DFT results

Task: estimate the r2SCAN+rVV10 result for MnAl2TiO6 (R3, rhombohedral) (remark: not the ground state).
Answer: computed band gap 1.55 eV

Task: estimate the HSE06 hybrid DFT result for CoCu6Al7 (P2/m, monoclinic) (-0.75% biaxial strain in the (001) plane).
Answer: computed band gap 0.00 eV

Q: What does HSE06 hybrid DFT give for ordered Cd0.25Mg0.75Se0.5Te0.5 (R3m, rhombohedral) (at 2 GPa)?
A: The computed band gap is 2.24 eV.

Task: estimate the MS-B86bl result for HfMn2Al5 (I4/mmm, tetragonal).
Answer: computed band gap 0.00 eV

Task: estimate the r2SCAN0 result for GaAl2As3 (P3m1, trigonal).
Answer: computed band gap 2.85 eV

Task: estimate the HSE06 hybrid DFT result for Ti3V3MoFe (R-3, rhombohedral).
Answer: computed band gap 0.00 eV

Task: estimate the GLLB-SC result for KAuCdS2 (P2/c) (+1% uniaxial strain along [100]).
Answer: computed band gap 3.82 eV

Task: estimate the HSE06 hybrid DFT result for Cs2CaSnO4 (P-1, triclinic) (P-1 order).
Answer: computed band gap 3.93 eV

Task: estimate the SCAN result for Ti3Co2Au3 (P-62m, hexagonal) (at 8 GPa).
Answer: computed band gap 0.00 eV

Q: What does r2SCAN meta-GGA give for ordered BaSi0.5Ge0.5Te3 (P1, triclinic)?
A: The computed band gap is 1.05 eV.

Task: estimate the r2SCAN0 result for PbPtO3 (Cmcm, orthorhombic) (on the lattice of BaPtO3).
Answer: computed band gap 2.17 eV

Task: estimate the HSE06+D3(BJ) result for C9H8INO2S (P-1, triclinic) (at 1.5 GPa).
Answer: computed band gap 3.50 eV

Task: estimate the HSE06 hybrid DFT result for Na2ThSb2 (P-3m1, trigonal) (+1.5% shear strain between [1-100] and [11-20]).
Answer: computed band gap 1.19 eV

Q: What does HSE06 hybrid DFT give for CuV3O8 (C2/m, monoclinic) (remark: doubtful)?
A: The computed band gap is 2.22 eV.

Task: estimate the HSE06 hybrid DFT result for Zr3Ge (Pm-3n, cubic) (on the lattice of Nb3Ge).
Answer: computed band gap 0.00 eV
Experiment gives unstrained Zr3Ge (tP32 (Ti3P), P42/n) a band gap of 0 eV (a metal, no gap).

Task: estimate the mBEEF result for Zr6FeGaSn (P-6, hexagonal) (-3% biaxial strain in the (0001) plane, other dimensions held).
Answer: computed band gap 0.00 eV